Calculated properties

rutile germanium dioxide, vacancy–Al defect pair (Vac_O–Al_Ge), charge 0, spin 1/2, about C2v symmetry, nucleus: Ge with 5 O at 1.83 to 1.90 Å, with the most spin, mean of 2 alike; HSE06 (remark: this charge is never the stable one); ⁷³Ge NQCC (eQV_zz/h): 19.5 MHz; η_EFG: 0.30; net spin within the atom's Voronoi cell: 0.234 electrons; net s-electron spin within the atom's projector augmented-wave sphere: 0.060 electrons; site-projected net spin of p character (PAW sphere): 0.052 electrons; atomic d spin population ρd (PAW sphere): 0.013 electrons